DFT results

A Cu dopant on a B site in c-BN (charge -1, spin 1/2, about Cs symmetry, nucleus: B with 4 N at 1.51 to 1.59 Å, 2.57 Å from the atom with the most spin, mean of 2 alike) was studied in PBEsol on HSE06 geometries, where its isotropic hyperfine parameter a for ¹¹B equals -1.97 MHz, its A_dip(¹¹B) (A∥ = A_iso + 2A_dip) equals 0.96 MHz, its nuclear quadrupole coupling constant of ¹¹B equals -0.54 MHz and its Voronoi spin population of the atom equals 0.004 electrons.
Within DD-PBE0 on HSE06 geometries, an aluminum–boron defect pair (AlC–BC) in C (carbon) (Fd3̄m, no. 227) (charge -1, spin 1/2, about C3v symmetry, nucleus: B with 3 C at 1.54 Å and 1 Al at 1.86 Å, part of the defect and with the most spin) is found to have an isotropic hyperfine parameter a for ¹¹B of 34.0 MHz, an A_dip(¹¹B) (A∥ = A_iso + 2A_dip) of 41.9 MHz, a nuclear quadrupole coupling constant of ¹¹B of 1.18 MHz and a Voronoi spin population of the atom of 0.455 electrons.
A boron–nitrogen defect pair (BSi–NO) in Si₂N₂O (disilicon dinitride oxide) (Cmc2₁, no. 36) (charge 0, spin 1, about C1 symmetry, nucleus: B with 4 N at 1.55 to 1.59 Å, part of the defect, 1.59 Å from the atom with the most spin) was studied in HSE06 (remark: in a test radical the isotropic part was over 25% off the all-electron value), where its isotropic hyperfine parameter a for ¹¹B equals -15.3 MHz and its A_dip(¹¹B) (A∥ = A_iso + 2A_dip) equals 2.39 MHz.
Within HSE06, a boron–sulfur defect pair (BC–SC) in 4H-silicon carbide (P6₃mc, no. 186) (4H polytype, charge 0, spin 1/2, on the hexagonal site of C and the quasi-cubic site of C, about C1 symmetry, nucleus: B with 4 Si at 1.87 to 1.92 Å, part of the defect, 4.82 Å from the atom with the most spin) (remark: probably depends on the cell's size; in a test radical the isotropic part was over 25% off the all-electron value) is found to have an isotropic hyperfine parameter a for ¹¹B of 0.05 MHz and an A_dip(¹¹B) (A∥ = A_iso + 2A_dip) of 0.09 MHz.